First-principles data

α-alumina (R-3c, No. 167), substitutional Mg impurity at the Al site adjacent to a substitutional C impurity at the O site, defect charge of +1 by DFT (r2SCAN) (remark: such values missed their lab check) => initial-state O 1s core-level shift ΔEB with respect to the perfect crystal for the atom at 1.8 Å from the defect centre 1.98 eV, O 1s binding energy shift from the defect-free crystal in the initial-state approximation, for one atom 2.3 Å from the defect centre (lower value of 2 site types at this distance) -0.15 eV, initial-state chemical shift of the oxygen 1s binding energy, referenced to the perfect lattice, for the atom with the higher value of 2 distinct kinds lying 2.3 Å from the centre of the defect 2.27 eV, initial-state O 1s core-level shift ΔEB with respect to the perfect crystal for the atom at 2.5 Å from the defect centre -0.21 eV, O 1s binding energy shift from the defect-free crystal in the initial-state approximation, for one atom 2.8 Å from the defect centre (lower value of 2 site types at this distance) -0.27 eV, initial-state chemical shift of the oxygen 1s binding energy, referenced to the perfect lattice, for the atom with the higher value of 2 distinct kinds lying 2.8 Å from the centre of the defect 0.75 eV
monoclinic gallium oxide, substitutional Ge impurity at the Ga site adjacent to a substitutional Ca impurity at the Ga site, defect charge 0, Ga sites with CN = 6 (host Ga–O 1.94–2.07 Å) and CN = 4 (host Ga–O 1.84–1.87 Å) by DFT (r2SCAN) (remark: such values missed their lab check) => O 1s binding energy shift from the defect-free crystal in the initial-state approximation, for one atom 3.4 Å from the defect centre (lower value of 2 site types at this distance) -0.83 eV, initial-state chemical shift of the oxygen 1s binding energy, referenced to the perfect lattice, for the atom with the higher value of 2 distinct kinds lying 3.4 Å from the centre of the defect -0.55 eV, initial-state O 1s core-level shift ΔEB with respect to the perfect crystal for the atom at 3.8 Å from the defect centre -0.61 eV, initial-state O 1s core-level shift ΔEB with respect to the perfect crystal for the atom at 4.9 Å from the defect centre 0.09 eV
HfZrO4 (Pc), Sc on Hf's site next to W on Hf's site, polar orthorhombic phase, Hf and Zr in alternate (001) planes, charge +1 by DFT (r2SCAN) (remark: such values missed their lab check) => initial-state chemical shift of the oxygen 1s binding energy, referenced to the perfect lattice, for the atom with the higher value of 2 distinct kinds lying 3.9 Å from the centre of the defect 0.38 eV, initial-state O 1s core-level shift ΔEB with respect to the perfect crystal for the atom at 4.0 Å from the defect centre -0.09 eV
monoclinic zirconia, substitutional Sr impurity at the Zr site adjacent to a substitutional Nb impurity at the Zr site, defect charge of -1 by DFT (r2SCAN) (remark: such values missed their lab check) => initial-state O 1s core-level shift ΔEB with respect to the perfect crystal for the atom at 3.0 Å from the defect centre 0.02 eV, initial-state O 1s core-level shift ΔEB with respect to the perfect crystal for the atom at 3.1 Å from the defect centre -0.47 eV, initial-state O 1s core-level shift ΔEB with respect to the perfect crystal for the atom at 3.5 Å from the defect centre -0.62 eV, initial-state O 1s core-level shift ΔEB with respect to the perfect crystal for the atom at 3.8 Å from the defect centre 0.02 eV, initial-state O 1s core-level shift ΔEB with respect to the perfect crystal for the atom at 3.9 Å from the defect centre -0.53 eV, initial-state O 1s core-level shift ΔEB with respect to the perfect crystal for the atom at 4.0 Å from the defect centre 0.14 eV